DFT results

| Crystal | Symmetry | Case | Functional | Shortest Cl–Al separation, defect charge +2 [Å] | off-center displacement of Cl (charge state +2) [Å] | Shortest Cl–Al separation, defect charge +1 [Å] | off-center displacement of Cl (charge state +1) [Å] | Shortest Cl–Al separation, defect charge 0 [Å] | off-center displacement of Cl (charge state 0) [Å] |
|---|---|---|---|---|---|---|---|---|---|
| Al$_3$GaP$_4$ | P-43m, #215 | substitutional Cl on the P site, an ordered alloy | HSE06 | 2.55 | 0.15 | 2.46 | 0.20 | 2.31 | 0.95 |